Calculated properties

When LiFe21O32 (C2) is calculated with r²SCAN+U, the largest local moment is 3.97 μ_B, the magnetization is 0.50 T and the energy gain of the FM state over the most stable alternative spin configuration is -271 meV per magnetic atom. When Na3AgPd2Te4 (Cm) is calculated with DFT-r2SCAN, the net magnetization is 0.00 Bohr magnetons per atom.